Calculated properties

Calculations on rocksalt MgO with 2 Mg replaced by Be in a supercell of 16 formula units (lowest arrangement found, stress-free, space group Cc) with DFT (PBEsol) (remark: not checked against measurements) yield a lowest zone-center optical phonon (32-atom cell, no LO-TO splitting) of 183 cm-1 and a highest zone-center optical phonon (32-atom cell, no LO-TO splitting) of 854 cm-1.
Calculations on anatase TiO<sub>2</sub>:Zn (1 Zn replacing Ti, 1 O vacancy, 8-formula-unit cell) (lowest-energy configuration found, relaxed to zero stress, space group Cm) with DFT (PBEsol) (remark: not checked against measurements) yield a lowest zone-center optical phonon (23-atom cell, no LO-TO splitting) of 40 cm-1 and a highest zone-center optical phonon (23-atom cell, no LO-TO splitting) of 908 cm-1.
With DFT (PBEsol), we obtain for rutile-structured TiO<sub>2</sub> (pseudomorphic (101) layer on RuO<sub>2</sub>, P21/c symmetry) (remark: not checked against measurements) a lowest zone-center optical phonon (24-atom cell, no LO-TO splitting) of 40 cm-1 and a highest zone-center optical phonon (24-atom cell, no LO-TO splitting) of 816 cm-1.
Calculations on Ruddlesden-Popper-type Ca<sub>2</sub>ZrO<sub>4</sub> ((001) thin film, 0% biaxial epitaxial strain, Pbca symmetry) with DFT (PBEsol) (remark: not checked against measurements) yield a lowest zone-center optical phonon (28-atom cell, no LO-TO splitting) of 81 cm-1 and a highest zone-center optical phonon (28-atom cell, no LO-TO splitting) of 726 cm-1.
Calculations on TiO<sub>2</sub>:Al (rutile, 2 Al_Ti + 1 V_O in 16 f.u.) (lowest-energy arrangement considered, +2% biaxial epitaxial strain, (110) film, space group Cm, No. 8) with DFT (PBEsol) (remark: not checked against measurements; the rutile cell can't hold a distortion that may lower it; for one orientation of the dopants) yield a lowest zone-center optical phonon (47-atom cell, no LO-TO splitting) of 37 cm-1 and a highest zone-center optical phonon (47-atom cell, no LO-TO splitting) of 870 cm-1.
Calculations on the Ruddlesden-Popper phase Sr<sub>4</sub>Ti<sub>3</sub>O<sub>10</sub> with 1 Zr substituted for Ti in a cell of 2 formula units (C2/m, cell relaxed at zero pressure) with DFT (PBEsol) (remark: not checked against measurements) yield a lowest zone-center optical phonon (34-atom cell, no LO-TO splitting) of 29 cm-1 and a highest zone-center optical phonon (34-atom cell, no LO-TO splitting) of 813 cm-1.
With DFT (PBEsol), we obtain for TiO<sub>2</sub>:La (rutile, 2 La_Ti + 1 V_O in 16 f.u.) (most stable configuration found, fully relaxed cell, P1 symmetry) (remark: not checked against measurements; the rutile cell is partly reconstructed; the rutile cell can't hold a distortion that may lower it) a lowest zone-center optical phonon (47-atom cell, no LO-TO splitting) of 21 cm-1 and a highest zone-center optical phonon (47-atom cell, no LO-TO splitting) of 840 cm-1.
With DFT (PBEsol), we obtain for rutile TiO2 with 2 Al for Ti and 1 O vacancy in 8 formula units (lowest arrangement found, (110) film clamped to the lattice of IrO2, space group Cm) (remark: not checked against measurements) a lowest zone-center optical phonon (23-atom cell, no LO-TO splitting) of 51 cm-1 and a highest zone-center optical phonon (23-atom cell, no LO-TO splitting) of 849 cm-1.
With DFT (PBEsol), we obtain for rutile-structured TiO<sub>2</sub> ((111) film, -1% epitaxial strain, C2/m structure) (remark: not checked against measurements; its symmetry isn't settled) a lowest zone-center optical phonon (24-atom cell, no LO-TO splitting) of 9 cm-1 and a highest zone-center optical phonon (24-atom cell, no LO-TO splitting) of 812 cm-1.
With DFT (PBEsol), we obtain for Ca-substituted perovskite BaZrO<sub>3</sub> (6 Ca on Ba sites per 8 formula units) (space group P42mc, single quasi-random configuration, relaxed stress-free cell) (remark: not checked against measurements) a lowest zone-center optical phonon (40-atom cell, no LO-TO splitting) of 44 cm-1 and a highest zone-center optical phonon (40-atom cell, no LO-TO splitting) of 770 cm-1.
With DFT (PBEsol), we obtain for rock-salt MgO with 2 Sr for Mg in 16 formula units (one quasi-random cell, stress-free, space group Fmmm) (remark: not checked against measurements) a lowest zone-center optical phonon (32-atom cell, no LO-TO splitting) of 138 cm-1 and a highest zone-center optical phonon (32-atom cell, no LO-TO splitting) of 622 cm-1.
Calculations on rutile TiO2 with 2 Al for Ti and 1 O vacancy in 16 formula units (lowest arrangement found, (101) film clamped to the lattice of RuO2, space group P1) with DFT (PBEsol) (remark: not checked against measurements; the rutile cell can't hold a distortion that may lower it; for one orientation of the dopants) yield a lowest zone-center optical phonon (47-atom cell, no LO-TO splitting) of 43 cm-1 and a highest zone-center optical phonon (47-atom cell, no LO-TO splitting) of 893 cm-1.
With DFT (PBEsol), we obtain for anatase TiO<sub>2</sub>:Ca (1 Ca replacing Ti, 1 O vacancy, 16-formula-unit cell) (most stable configuration found, fully relaxed cell, P1 symmetry) (remark: not checked against measurements; functionals give different space groups) a lowest zone-center optical phonon (47-atom cell, no LO-TO splitting) of 34 cm-1 and a highest zone-center optical phonon (47-atom cell, no LO-TO splitting) of 911 cm-1.
Calculations on Ruddlesden-Popper-type Sr<sub>5</sub>Ti<sub>4</sub>O<sub>13</sub> ((001) film clamped to the lattice of SrMoO3, space group Cmc21) with DFT (PBEsol) (remark: not checked against measurements) yield a lowest zone-center optical phonon (44-atom cell, no LO-TO splitting) of 44 cm-1 and a highest zone-center optical phonon (44-atom cell, no LO-TO splitting) of 805 cm-1.
With DFT (PBEsol), we obtain for a rutile-type TiO<sub>2</sub>–GeO<sub>2</sub> superlattice with (100) interfaces (period: 3 + 3 cation planes, stress: zero, space group: P2/m) (remark: not checked against measurements) a lowest zone-center optical phonon (36-atom cell, no LO-TO splitting) of 72 cm-1 and a highest zone-center optical phonon (36-atom cell, no LO-TO splitting) of 802 cm-1.
Calculations on rutile TiO<sub>2</sub> codoped with 1 Ba_Ti and 2 Ta_Ti per 16 f.u. (most stable configuration found, fully relaxed cell, P1 symmetry) with DFT (PBEsol) (remark: not checked against measurements; the rutile cell is partly reconstructed; the rutile cell can't hold a distortion that may lower it) yield a lowest zone-center optical phonon (48-atom cell, no LO-TO splitting) of 42 cm-1 and a highest zone-center optical phonon (48-atom cell, no LO-TO splitting) of 845 cm-1.